According to LDA, a (11-20)-oriented surface of tin carbide (SnC) (#156) (5.4 Å film) has a vacuum work function of 4.60 eV. According to PBEsol, a (0 0 1)-oriented surface of cubic scandium mononitride (11.2 Å film) has a vacuum work function of 3.58 eV.